Calculated properties

r²SCAN+D3(BJ) run on Bi3SbTe6 [P2_1/m, no. 11], substitutional silicon on the bismuth site (site 2 of 3), sublattice concentration 1/12 (remark: doubtful: it includes the strain energy of another functional's geometry) finished: substitution energy E_sub = 1.4 eV
PET-MAD-S 1.6 (machine-learned potential) run on BiSc4AsSe2 [P2/m, no. 10], substitutional phosphorus on the selenium site (site 2 of 2), sublattice concentration 1/8 finished: substitution energy E_sub = -0.1 eV
r2SCAN meta-GGA run on Ca3SiO [Imma], S substituting for O, 1 in 6 finished: substitution energy E_sub = 3.4 eV
DFT (PBEsol) run on Pt2Ge [P31m, no. 157], substitutional niobium on the platinum site (11-fold site), sublattice concentration 1/18 finished: substitution energy E_sub = 0.1 eV
r2SCAN meta-GGA run on Ni4La2GeP3 [Cmm2, no. 35], substitutional arsenic on the phosphorus site (site 3 of 3), sublattice concentration 1/9 finished: substitution energy E_sub = 0.3 eV
r2SCAN meta-GGA run on ordered In0.4Al0.6P [Cm, no. 8], substitutional gallium on the aluminum site (site 2 of 3), sublattice concentration 1/9 finished: substitution energy E_sub = 0.5 eV
PET-OMat-S (machine-learned potential) run on In3Se4 [R-3m], Mo substituting for In (6-fold site), 1 in 12 (remark: doubtful: it includes the strain energy of another functional's geometry) finished: substitution energy E_sub = 1.3 eV
PET-MAD-S 1.6 (machine-learned potential) run on Zn2Hg2MgSe5 [I-4m2, no. 119], substitutional calcium on the magnesium site, sublattice concentration 1/5 finished: substitution energy E_sub = -0.8 eV
DFT (PBEsol) run on NbHf4TiC6 [P3m1, no. 156], substitutional nitrogen on the carbon site (site 1 of 6), sublattice concentration 1/24 finished: substitution energy E_sub = -2.4 eV
DFT-LDA run on zinc-blende InAs, substitutional boron on the indium site, sublattice concentration 1/16 (remark: doubtful: it includes the strain energy of another functional's geometry) finished: substitution energy E_sub = 1.6 eV
r2SCAN meta-GGA run on BaSi2 [P4_332, no. 212], substitutional thallium on the silicon site, sublattice concentration 1/32 (remark: doubtful: it includes the strain energy of another functional's geometry) finished: substitution energy E_sub = 0.8 eV
OFR2 run on AlCu2Ni [P4/mmm, no. 123], substitutional mercury on the aluminum site, sublattice concentration 1/8 (remark: doubtful: it includes the strain energy of another functional's geometry) finished: substitution energy E_sub = 1.8 eV
HSE06 hybrid DFT run on Au3Ag7Zn [P3], Li substituting for Au, 1 in 9 (remark: doubtful: it includes the strain energy of another functional's geometry) finished: substitution energy E_sub = -0.5 eV
DFT (PBEsol) run on tetragonal InTe, substitutional lutetium on the indium site (10-fold site), sublattice concentration 1/16 (remark: doubtful: the cell's symmetry or starting geometry may have kept it from a lower structure) finished: substitution energy E_sub = -1.6 eV
OFR2 run on ZrPd7As2 [I4/mmm], W substituting for Zr, 1 in 5 (remark: doubtful: it includes the strain energy of another functional's geometry) finished: substitution energy E_sub = 3.9 eV
r²SCAN+SOC run on Ta2TiZrSi8 [Pmm2, no. 25], substitutional niobium on the tantalum site (site 2 of 2), sublattice concentration 1/8 (remark: doubtful: it includes the strain energy of another functional's geometry) finished: substitution energy E_sub = -0.4 eV